Simulation summary

reaction 2 Al(CH3)3(g) + MoO2F2(g) → Mo(s) + 2 AlF(g) + 2 CO(g) + 3 H2(g) + 4 CH3(g) | ωB97M(2) with measured sublimation enthalpies (remark: the same calculation in ωB97M-V missed its lab check) | change in enthalpy on reaction, ΔH, at 298 K: 9.98 eV